(110)-oriented InTe surface (I4/mcm, no. 140) | DFT (PBEsol) | surface energy 0.2 J/m²
LiP (P21/c), (001) surface | r2SCAN meta-GGA | surface energy 0.4 J/m²
(112)-oriented AgPN2 surface (I-42d, no. 122) | r2SCAN meta-GGA | surface energy 1.7 J/m²
(111)-oriented RbCuBr2 surface (C2/c, no. 15) | r2SCAN+rVV10 | surface energy 0.2 J/m²
SrLa5Bi6 (C2/m), (10-1) surface | r2SCAN+rVV10 | surface energy 0.6 J/m²
LiY6Ni2 (Immm), (011) surface | r2SCAN meta-GGA | surface energy 1.0 J/m²
Rh2In5 (P63/mmc), (11-20) surface | r2SCAN+rVV10 | surface energy 1.0 J/m²
(130)-oriented Y3AgN surface (Imma, no. 74) | r2SCAN meta-GGA | surface energy 1.3 J/m²
(11-1)-oriented high-temperature LaBO3 surface | r2SCAN+rVV10 | surface energy 0.8 J/m²
V5GaC2 (Immm), (015) surface | r2SCAN meta-GGA | surface energy 2.8 J/m²
Tb4GeSi3 (Pmm2), (111) surface | r2SCAN meta-GGA | surface energy 1.1 J/m²
(221)-oriented Mn2FeGe3 surface (Cmmm, no. 65) | r2SCAN meta-GGA | surface energy 1.4 J/m²
(041)-oriented Ba3Au2Sn3 surface (Cmcm, no. 63) | r2SCAN meta-GGA | surface energy 0.6 J/m²
(011)-oriented PbCl2-type ThS2 surface (Pnma, no. 62) | r2SCAN+rVV10 | surface energy 0.8 J/m²
NaGaGe2O6 (C2/c), (110) surface | r2SCAN meta-GGA | surface energy 0.7 J/m²
Cs3AuO (P63/mmc), (21-30) surface | r2SCAN meta-GGA (remark: perhaps lowered by a distortion) | surface energy 0.1 J/m²